Simulation summary

Task: estimate the r2SCAN+rVV10 result for monoclinic Fe(C2H2N9)2·4H2O (No. 14) (remark: the magnetic order is undecided).
Answer: largest atomic magnetic moment 3.44 μB, magnetization 0.00 T and energy of the lowest non-ferromagnetic order relative to the ferromagnetic state 0.0 meV per magnetic atom

Q: What does r2SCAN+U give for tetragonal SrCrF4 (No. 140) (remark: the magnetic order is undecided)?
A: The largest atomic magnetic moment is 3.07 μB, the magnetization is 0.53 T and the energy of the lowest non-ferromagnetic order relative to the ferromagnetic state is 0.0 meV per magnetic atom.